GGA-PBEsol gives YSc6Se8 [Fm-3m] a ΔH_f of -1.76 eV/atom.

HSE gives CsZnP [I4/mmm] a ΔH_f of -0.41 eV/atom.